Calculated properties

Within HSE06, a complex of substitutional Ti on the Si site and interstitial N in 4H-SiC (ground-state structure at each charge state q) (remark: the spin is unsure; not checked against measurements) is found to have a relaxation volume (charge +1, Fermi level at the valence band top) of 13.7 Å³, a relaxation volume (charge +1, Fermi level at the conduction band bottom) of 14.0 Å³, a slope of the formation energy with tensile biaxial strain in the (001) plane (charge +1, Fermi level at the valence band top) of -234 meV/%, a slope of the formation energy with tensile strain under uniaxial stress along [100] (charge +1, Fermi level at the valence band top, minimum over orientations) of -100 meV/% and a slope of the formation energy with tensile strain under uniaxial stress along [100] (charge +1, Fermi level at the valence band top, maximum over orientations) of -79 meV/%.
Within PBEsol on r2SCAN geometries, Mg hopping between interstitial positions in ZrB2 (space group P6/mmm) (remark: not checked against measurements) is found to have a migration barrier (within the (001) plane) of 2.21 eV, a migration barrier (in all three dimensions) of 2.93 eV, an energy of the true interstitial above the lowest form, where it takes a host atom's site of 1.88 eV and a migration barrier as a true interstitial, never resting on a host atom's site of 0.34 eV.
an O vacancy complexed with NH near the a-SiO2/β-Ga2O3(-201) heterointerface (1.0 Å into β-Ga2O3 from interface 1) was studied in r2SCAN (remark: one site in one model; not checked against measurements), where its passivation reaction energy (negative if exothermic) exchanging atoms with N2 molecules and H2 molecules (Fermi level at mid-gap of β-Ga2O3) equals -2.19 eV and its passivation reaction energy (negative if exothermic) from NH3, releasing H2 (Fermi level at mid-gap of β-Ga2O3) equals -1.20 eV.
The reaction O-H* + InMe3 → O-InMe2* + CH4 (first ligand exchange) on α-quartz SiO2(10-10) hydroxylated with 7.6 vicinal silanols per square nanometre (slab model with a 1.31 nm² lateral cell) was studied in transition-state theory on ωB97M-V//r2SCAN+rVV10 with a CCSD(T) cluster correction (remark: r2SCAN+rVV10 missed its lab check on barriers), where its log10 of the rate constant of crossing the barrier in s⁻¹ (from the adsorbed state, 300 °C) equals 7.7 and its log10 of the rate constant of crossing the barrier in s⁻¹ (from the adsorbed state, 400 °C) equals 8.4.
Within PBEsol on rescaled r2SCAN geometries, an additional Cl atom in a-W64B20N16 (averaged over structural models, ZPE neglected) (remark: not checked against measurements; a most stable site has a host atom moved to another place, and a lower one may have been missed; a learned potential made the glass) is found to have a solution energy at the most stable site (per atom, from Cl2 gas) of 0.60 eV.
An O atom (bonded to 3 In; 3.88 Å from the defect) at an O vacancy holding one H (charge -1; as H on metal; the missing O was bonded to 4 In; nearest metals In at 2.0 Å, In at 2.2 Å, In at 2.3 Å, In at 2.4 Å and Zn at 3.3 Å) in a-In-Zn-O (cation ratio In:Zn = 5:1) was studied in HSE06 on r2SCAN geometries (remark: such values missed their lab check; a learned potential made the glass; it may ionize in a larger cell; metals trap two of the electrons, and in HSE06 such forms are almost never as stable as charge +1), where its quadrupole coupling C_Q of ¹⁷O equals 5.45 MHz.
Within r2SCAN, an O atom (bonded to 2 In and 2 Ga; 3.20 Å from the defect) at an O vacancy holding two H (charge 0; as two H on metals; the missing O was bonded to 3 In and 1 Ga; nearest metals In at 2.1 Å, Ga at 2.2 Å, In at 2.3 Å, In at 2.4 Å and In at 3.3 Å) in a-In-Ga-O (cation ratio In:Ga = 3:1) (remark: such values missed their lab check; a learned potential made the glass) is found to have a quadrupole coupling C_Q of ¹⁷O of 1.11 MHz and a field-gradient asymmetry η of 0.82.
A complex of substitutional Ca on the Y site and substitutional Zr on the Y site in cubic Y2O3 (ground-state structure at each charge state q) was studied in DD-r2SCAN (remark: not checked against measurements), where its transition level above valence band (0/-1) equals 6.19 eV, its pressure coefficient of the transition level's height above the valence band (0/-1) equals 17 meV/GPa and its pressure coefficient of the transition level's depth below the conduction band (0/-1) equals 12 meV/GPa.
An In atom (bonded to 6 O; 3.98 Å from the defect) at an O vacancy with one H 4.4 Å away (charge +1; as H on metal; the missing O was bonded to 1 In and 2 Ga; the metals nearest to the vacant site are Ga at 2.1 Å, Ga at 2.5 Å, In at 2.7 Å, In at 3.1 Å and Ga at 3.2 Å) in a-In-Ga-O (cation ratio In:Ga = 2:1) was studied in HSE06 on r2SCAN geometries (remark: such values missed their lab check, which had only other elements; a learned potential made the glass), where its quadrupole coupling C_Q of ¹¹⁵In equals 130 MHz.
Within r2SCAN+rVV10, polar orthorhombic Hf0.5Zr0.5O2 (space group Pca2_1) with 3.12% of the cations replaced by Y and 3.12% by P (σ = 0, single SQS configuration, Hf15Zr15YPO64) is found to have an effective coordination number of P of 4.0, a mean bond length of P of 1.568 Å, an effective coordination number of O of 3.2 and a mean bond length of O of 2.097 Å.
Within PBEsol, a single zinc adatom at the B-type step edge, with its triangular microfacet, on hafnium (0001) is found to have a distance to the nearest Hf atom (at the step's foot) of 2.70 Å and a magnitude of its Hirshfeld spin moment (at the step's foot) of 0.00 μB.
Within harmonic transition-state theory on rev-vdW-DF2, CH3CH2I* decomposition into C2H5* and I* on ruthenium (0001) precovered with 4.9 C2H5 nm⁻² (slab area 1.02 × 10⁻¹⁴ cm² per cell) (remark: this method missed its lab check on clean surfaces' barriers; the layer has a lower arrangement that the search missed; the program warned about an electronic state; the search may have missed a lower arrangement of the layer; any barrier to entering the layer is left out) is found to have a log10 of the reaction probability per collision from the gas (300 °C, if the layer doesn't block it) of -0.3.
Within harmonic transition-state theory on r2SCAN+rVV10//rev-vdW-DF2, the elementary step cyclo[CH2CH2CH2CH2CH2CH2]* → cyclo[CH2CH2CH2CH2CH2CH]* + H* on Si-terminated C49 TiSi2(021), axes a < c < b (remark: the same calculation in rev-vdW-DF2 missed its lab check on barriers) is found to have a log10 of the forward rate constant in s⁻¹ (200 °C) of -0.6, a log10 of the forward rate constant in s⁻¹ (300 °C) of 1.7, a log10 of the forward rate constant in s⁻¹ (400 °C) of 3.3, a log10 of the backward rate constant in s⁻¹ (300 °C, per site at unit coverages) of -3.2 and a log10 of the reaction probability per collision from the gas (300 °C) of -10.4.
Within HSE06 on r2SCAN+rVV10 geometries, polar orthorhombic (Pca21) Hf0.5Zr0.5O2 with Ga on 3.12% of the cation sites and P on 3.12% of the cation sites (stress-free, one quasi-random Hf15Zr15GaPO64 cell, uniform polarization reversal through the tetragonal structure) (remark: not checked against measurements; the tetragonal structure is distorted) is found to have a switching barrier of 40.5 meV per formula unit.
Within PBE0-D3(BJ)/SMD//B3LYP-D4, aqueous-phase HF2⁻ attack cleaving the Ge–N linkage of the GeF3-NHGe(OH)3 cluster representing an oxidized germanium nitride surface (3 extra explicit H2O, [etchant] = 1 M, associative pathway) (remark: this method missed its lab check) is found to have a Gibbs energy barrier at 25 °C (largest rise from the reactants or any minimum reached first) of 48.1 kJ/mol and a log10 of the Eyring rate per bond in s⁻¹ (25 °C, 1 mol/L of etchant) of 4.4.
In2O3:Te (Ia-3, [Te] = 9.5×10²⁰ cm⁻³, 3.12% of In sites) (periodic array of neutral dopants, site beside 6 O, at the undoped r2SCAN lattice, second-lowest competing form, moved to the site beside 6 O, site symmetry 2) was studied in r2SCAN (remark: not checked against measurements), where its energy relative to the preferred form with site symmetry 3 equals 0.16 eV, its mean nearest-neighbor distance of Te equals 2.184 Å, its shortest nearest-neighbor distance of Te equals 2.092 Å, its longest nearest-neighbor distance of Te equals 2.250 Å and its displacement of Te from the lattice site equals 0.02 Å.